Calculated properties

lone Mo ad-atom on Rh(100) by r²SCAN+rVV10 (remark: the program warned about an electronic state) → nearest Rh neighbor distance at the minimum-energy binding site 2.37 Å, perpendicular height over the clean surface's highest atom, in the most favorable site 1.49 Å, Bader charge at the most stable site 0.79 e, absolute Hirshfeld spin moment of the adatom at its most stable site 0.00 Bohr magnetons